Calculated properties

Q: What does r²SCAN+rVV10 give for an α-In2Se3 bilayer with outward-facing fourfold-coordinated sides along the AbBcA BaCcB → AbBcA CbAaC sliding path (at -2% biaxial strain, sites lettered from the bottom, anions in capitals) (remark: not checked against measurements)?
A: The magnitude of the electrostatic potential step across a lone α-In2Se3 layer on this lattice is 1.393 V, the 2D elastic coefficient C11 for an individual layer is 85.7 N/m and the 2D elastic coefficient C12 for an individual layer is 37.2 N/m.